First-principles data

* rhombohedral HgCdSSe (11-20) surface [R3m, no. 160], 6.4 Å slab: DFT (PBEsol) mean nearest-neighbor separation 2.517 Å, distance between the top and bottom atomic planes of the slab 4.667 Å, shortest interatomic distance 2.468 Å
* δ-Pd2Al3 [P-3m1], (0001) surface, 5.2 Å film: DFT (PBE) mean nearest-neighbor separation 2.570 Å, distance between the top and bottom atomic planes of the slab 3.360 Å, shortest interatomic distance 2.557 Å
* InGaO3 [R-3], (0001) surface, 4.7 Å film: DFT (PBEsol) mean nearest-neighbor separation 1.992 Å, distance between the top and bottom atomic planes of the slab 3.036 Å, shortest interatomic distance 1.991 Å
* Na3Bi [Fm-3m], (110) surface, 10.7 Å film: DFT (PBEsol) mean nearest-neighbor separation 3.187 Å, distance between the top and bottom atomic planes of the slab 8.755 Å, shortest interatomic distance 3.152 Å